DFT results

| compound | symmetry | system | method | result |
|---|---|---|---|---|
| Ni3Sn2Sb2 | C2/m | - | GGA-PBEsol | lattice parameter a 12.09 angstrom; b 4.019 angstrom; cell parameter along the c axis 5.309 angstrom; mass density 8.771 g/cm^3; mean NN distance 2.575 angstrom; conventional unit cell angle β 105.4 ° |
| H2YGaO4 | Pm | biaxial ε∥ = -2%, (001) plane | GGA-PBE | lattice parameter a 4.590 angstrom; b 3.219 angstrom; cell parameter along the c axis 5.277 angstrom; mass density 4.785 g/cm^3; mean NN distance 1.429 angstrom; shortest H–X distance (X in the first shell) 1.021 angstrom |